First-principles data

ordered Mg0.5Cd0.5In2O4 [F-43m], -3% strain along [110], no Poisson relaxation; GGA-PBEsol; electron effective mass m* 0.21 mₑ
In2Si2O7 [C2/m], +2.4% uniaxial strain along [100]; PBE+D3; electron effective mass m* 0.35 mₑ
ordered Ge0.1Si0.9 [Cm]; LAK; electron effective mass m* 0.28 mₑ
GeSe2 [Fdd2], (001) biaxial strain, ε = +0.75%; GGA-PBE; electron effective mass m* 0.30 mₑ